DFT results

Within HSE06, as a correction to r²SCAN+rVV10, the (100) face of ordered Cs2LiGa0.75Al0.25As2 (space group #5) is found to have a HSE06-calculated ionization energy (IE) of 1.39 eV and an E_vac − E_CBM (HSE06, most stable face) of -0.03 eV.
Within HSE06, as a correction to r²SCAN+rVV10, the (001) surface of ScVO4 (space group C2/m) (atoms: as cut) is found to have a HSE06-calculated ionization energy (IE) of 7.48 eV and a depth of the HSE06 conduction band minimum below the vacuum level of 3.82 eV.